Calculated properties

* ZrVS4, sheet: GGA-PBEsol density of states within about 0.4 eV of the Fermi level 0.508 states/eV per atom, spin polarisation near the Fermi level 60.93 %, mean in-plane Young's modulus of the sheet 67.33 N/m, largest spin moment on one atom 0.803 μB
* AlIn3 (Pm-3m): GGA-PBE density of states within about 0.4 eV of the Fermi level 0.488 states/eV per atom
* TaTi3Si4 (Pmmm): revTPSS density of states within about 0.4 eV of the Fermi level 0.590 states/eV per atom
* β-Sn-type InSb, Sn-on-Sb substitution, 25% Sn doping, -0.8% biaxial strain in the (001) plane: GGA-PBEsol density of states within about 0.4 eV of the Fermi level 0.413 states/eV per atom
* CrN4Ti3 (Pm-3m), Cl-on-N substitution (next to 6 Ti), dopant: Cl, 25%: GGA-PBE density of states within about 0.4 eV of the Fermi level 0.540 states/eV per atom, spin polarisation near the Fermi level 6.74 %, net spin moment of the cell 2.971 μB, largest spin moment on one atom 2.603 μB
* MoNbSe4 (P-3m1), Ta-on-Nb substitution, dopant: Ta, 16.7%: LDA (remark: doubtful) density of states within about 0.4 eV of the Fermi level 0.384 states/eV per atom
* CdNiO2 (R-3m), neutral vacant Ni site, 28 atoms/cell: GGA-PBE density of states within about 0.4 eV of the Fermi level 0.346 states/eV per atom, spin polarisation near the Fermi level 45.66 %, net spin moment of the cell 10.06 μB, largest spin moment on one atom 1.299 μB
* LuNi2Si2 (I4/mmm), neutral Ni vacancy, under -1% of biaxial strain in the (001) plane, 25-atom cell: r²SCAN density of states within about 0.4 eV of the Fermi level 0.553 states/eV per atom
* CoNi3Si8 (Pm-3m), neutral Ni interstitial, 24-atom cell: GGA-PBE density of states within about 0.4 eV of the Fermi level 0.235 states/eV per atom
* C15 Ni2Sc: LDA density of states within about 0.4 eV of the Fermi level 0.833 states/eV per atom
* C3MoSi2 (P3m1): LDA density of states within about 0.4 eV of the Fermi level 0.300 states/eV per atom
* NbS8W3 (Pmm2), Te-on-S substitution (site 3 of 4), substitution level 1/16: PBE+D3(BJ) density of states within about 0.4 eV of the Fermi level 0.251 states/eV per atom